Computed values

crystal, symmetry, theory, cell volume per atom [Å^3/atom]
FrS₂Y, "R3̄m, rhombohedral", PET-MAD-S 1.6+D3(BJ) (machine-learned potential), 29.7
Ag₃Br₅, "C2/m, monoclinic", DFT-PBEsol, 26.7